First-principles data

formula; symmetry; case; functional; strain normal to the (0001) plane [%]
Mg2Cd2Zn3O7; R3m; +1.2% biaxial strain in the (0001) plane; GGA-PBE; -0.873
hexagonal BaTiO3; P63/mmc; -2% (0001) biaxial strain; GGA-PBE; 1.086
BiGaO3; R3c; -1.5% (0001) biaxial strain; GGA-PBEsol; 0.990
Ge2Si3C3Sn2; R3m; -1% (0001) biaxial strain; GGA-PBEsol; 0.483
NbWS4; P-6m2; +1% biaxial strain in the (0001) plane; PBE+D3(BJ); -0.200
AgAu3O2; R-3m; +0.75% (0001) biaxial strain; GGA-PBEsol; -1.157
WSiC2; P3m1; -2% (0001) biaxial strain; GGA-PBE; 1.025
SbNi2AlO6; R3; -1% (0001) biaxial strain; GGA-PBE; 0.896
Pb2Bi2Se5; P-3m1; +1% biaxial strain in the (0001) plane; rev-vdW-DF2; -1.115
Hf3Al3C5; P63/mmc; -2% (0001) biaxial strain; r²SCAN; 0.965
CdHgSSe; P3m1; +1% (0001) biaxial strain; DFT-LDA; -0.959
MgZnO2; P3m1; -4.5% (0001) biaxial strain; GGA-PBEsol; 4.536
MoSTe; P3m1; +2.4% (0001) biaxial strain; PBE+D3(BJ); -1.034
CuNiSe2; P3m1; +2% (0001) biaxial strain; r²SCAN; -1.259
HfWN2; P-6m2; +1.5% (0001) biaxial strain; r²SCAN; -1.261
MoReS3Se; P3m1; -0.5% biaxial strain in the (0001) plane; PBE+D3(BJ); 0.428
CaCu5-type YNi5; -; +1% (0001) biaxial strain; GGA-PBEsol; -0.649
Pb5Ge11; P3m1; +1% (0001) biaxial strain; r²SCAN; -0.437
WVS2Te2; P3m1; +1.5% (0001) biaxial strain; PBE+D3(BJ); -0.581
Hf2ZrTi2N5; R3m; +1.5% (0001) biaxial strain; DFT-LDA; -1.204
CdGeP2; R3m; +3% (0001) biaxial strain; GGA-PBEsol; -1.904
1T-TiSe2; -; +3% (0001) biaxial strain; PBE+D3(BJ); -1.448
MgAl2O4; R3m; -0.5% (0001) biaxial strain; GGA-PBE; 0.245
TaWS2Se2; P-6m2; +1.5% (0001) biaxial strain; r²SCAN+D3(BJ); -0.472